Calculated properties

- In2Ga2Se3S [Fmm2]: HSE06 hybrid DFT (remark: doubtful: it includes the strain energy of another functional's geometry) mixing enthalpy with respect to I4/mcm InGaSe<sub>2</sub> and I4/mcm InGaS<sub>2</sub> 1.410 meV per atom